DFT results

Formula & Space group & Functional & Volume per atom [Å^3/atom] \\
\hline
S$_3$O$_8$ & Cm, No. 8 & r2SCAN+rVV10 & 15 \\
GaAlCl4 & Pnma & r2SCAN+D4 & 27 \\
ScMgSbTe & P3m1, No. 156 & r2SCAN+rVV10 & 26 \\
Li$_6$SrRh & R$\bar{3}$m, No. 166 & DFT (r2SCAN) & 22 \\
RaSr$_2$Ca & P4/mmm, No. 123 & DFT (r2SCAN) & 57 \\
TiIrP & F-43m & r2SCAN+rVV10 & 16 \\
Mo$_2$Re & I4/mmm, No. 139 & DFT (r2SCAN) & 15 \\
Cs$_2$NaLi$_5$S$_4$ & Cm, No. 8 & DFT (r2SCAN) & 23 \\